First-principles data

* Cs2Am(AsO4)2 in I41/amd: r2SCAN meta-GGA electron mass m* in the basal (ab) plane 6.9 m_e
* NiTa2TeSe4 in Cmcm, no. 63: r²SCAN+rVV10 ε2^inter(0.5 eV) 18, ε2^inter(0.75 eV) 11, ε2^inter(1 eV) 10, ε2^inter(1.25 eV) 11, ε2^inter(1.5 eV) 17, ε2^inter(2 eV) 8.4
* IrMnMoGe in F-43m, no. 216: r2SCAN meta-GGA nearest-neighbour Mn–Ir distance 2.63 Å, nearest-neighbour Mo–Ge distance 2.63 Å, nearest-neighbour Mo–Mn distance 2.63 Å
* BiSnGa2 in P21/m, no. 11: r²SCAN+rVV10 average partial charge on gallium by Bader partitioning -0.01 e, average partial charge on tin by Bader partitioning 0.06 e, average partial charge on bismuth by Bader partitioning -0.03 e
* NpNaRbF6 in P-31c, no. 163: r²SCAN+U absolute value of eQV_zz/h at the sodium nucleus 0.582 MHz, highest NQR transition frequency for Na 0.291 MHz, electric field gradient (EFG) Vzz at fluorine nuclei 2.84 ×10²¹ V/m², fluorine electric field gradient (EFG) asymmetry parameter 0.25
* Sn4Co2La3 in C2/m, no. 12: r2SCAN meta-GGA enthalpy of formation -0.59 eV/atom
* CuFe3Zr3Ge2 in P-62m, no. 189: r2SCAN meta-GGA electronic density of states at the Fermi level N(EF) 0.36 per eV per atom
* Fe12U2P7 in P-6, no. 174: r2SCAN meta-GGA electronic density of states at the Fermi level N(EF) 0.33 per eV per atom